Simulation summary

YSmS$_{2}$I$_{2}$ (space group Pmm2) was studied in r2SCAN+rVV10, where its electron effective mass parallel to the layers equals 0.97 m_0, its electron effective mass m$_{n}$* (density of states) equals 1.7 m_0, its 300 K effective density of conduction-band states N$_{C}$ equals 5.6e+19 cm⁻³, its energy separation between the two lowest conduction bands equals 0.07 eV, its hole mass equals 1.1 m_0 and its in-plane hole effective mass equals 1.4 m_0.

KHfH2Cl8 (space group P-1) was studied in r2SCAN+rVV10, where its electron effective mass parallel to the layers equals 12 m_0, its electron effective mass m$_{n}$* (density of states) equals 8.8 m_0, its 300 K effective density of conduction-band states N$_{C}$ equals 6.5e+20 cm⁻³, its ΔE to next CB (same spin) equals 3.57 eV, its opposite-spin CB edge relative to the overall CB minimum equals 3.57 eV and its hole mass equals 10 m_0.

Fe$_{7}$Sb$_{10}$O$_{18}$Cl$_{8}$ (space group P$\bar{1}$) was studied in r2SCAN+U+rVV10, where its electron effective mass parallel to the layers equals 1.4 m_0, its electron effective mass m$_{n}$* (density of states) equals 1.5 m_0, its 300 K effective density of conduction-band states N$_{C}$ equals 4.8e+19 cm⁻³, its ΔE to next CB (same spin) equals 0.61 eV, its opposite-spin CB edge relative to the overall CB minimum equals 0.08 eV and its DOS effective mass m*$_{DOS}$ (holes) equals 9.5 m_0.

VS3 (space group P21/m) was studied in r2SCAN+rVV10, where its electron effective mass parallel to the layers equals 0.74 m_0, its electron effective mass m$_{n}$* (density of states) equals 2.4 m_0, its 300 K effective density of conduction-band states N$_{C}$ equals 9.3e+19 cm⁻³, its ΔE to next CB (same spin) equals 0.02 eV, its hole mass equals 1.8 m_0 and its in-plane hole effective mass equals 2.1 m_0.

Within r2SCAN+rVV10, CaN$_{2}$Cl$_{2}$ (space group C2/m) is found to have an electron effective mass parallel to the layers of 1.5 m_0, an electron effective mass m$_{n}$* (density of states) of 3.6 m_0, a 300 K effective density of conduction-band states N$_{C}$ of 1.7e+20 cm⁻³, an energy separation between the two lowest conduction bands of 0.20 eV, a hole mass of 6.7 m_0 and an in-plane hole effective mass of 4.8 m_0.

PdF$_{2}$ (palladium difluoride) (space group P2$_{1}$/c) was studied in r2SCAN+rVV10, where its electron effective mass parallel to the layers equals 2.4 m_0, its electron effective mass m$_{n}$* (density of states) equals 3.6 m_0, its 300 K effective density of conduction-band states N$_{C}$ equals 1.7e+20 cm⁻³, its energy separation between the two lowest conduction bands equals 0.77 eV, its hole mass equals 3.0 m_0 and its in-plane hole effective mass equals 4.2 m_0.

Within r2SCAN+rVV10, PbGe3S4 (space group Pm) is found to have an electron effective mass parallel to the layers of 1.1 m_0, an electron effective mass m$_{n}$* (density of states) of 1.7 m_0, a 300 K effective density of conduction-band states N$_{C}$ of 5.5e+19 cm⁻³, an energy separation between the two lowest conduction bands of 0.16 eV, a hole mass of 0.93 m_0 and an in-plane hole effective mass of 0.70 m_0.

Within r2SCAN+rVV10, C12H13CdNO6S2 (space group P21, no. 4) is found to have an electron effective mass parallel to the layers of 4.7 m_0, an electron effective mass m$_{n}$* (density of states) of 5.0 m_0, a 300 K effective density of conduction-band states N$_{C}$ of 2.8e+20 cm⁻³, an energy separation between the two lowest conduction bands of 0.14 eV, a hole mass of 3.1 m_0 and an in-plane hole effective mass of 2.8 m_0.

CoU$_{2}$F$_{10}$·8H$_{2}$O (space group P2$_{1}$/c) was studied in r2SCAN+U+rVV10, where its electron effective mass parallel to the layers equals 12 m_0, its electron effective mass m$_{n}$* (density of states) equals 13 m_0, its 300 K effective density of conduction-band states N$_{C}$ equals 1.2e+21 cm⁻³, its ΔE to next CB (same spin) equals 0.00 eV, its opposite-spin CB edge relative to the overall CB minimum equals 0.00 eV and its DOS effective mass m*$_{DOS}$ (holes) equals 28 m_0.